We ran DFT-r2SCAN on a Si dangling bond (backed by two O and one Si) with added SH near the interface of SiO2 on Si(001) (model 2) (0.9 Å into the amorphous SiO2 from interface 1) (remark: one site in one model; its depth differs with its charge; this method missed its lab check) and found that its bond length S-H (q = 0) is 1.349 Å, its harmonic S–H stretching wavenumber in charge state 0 is 2638 1/cm, its anharmonic S-H stretch vibration wavenumber, q = 0 is 2544 1/cm, its harmonic S–D stretching frequency, charge state 0 is 1894 1/cm and its anharmonic S–D stretching-mode wavenumber (q = 0) is 1845 1/cm.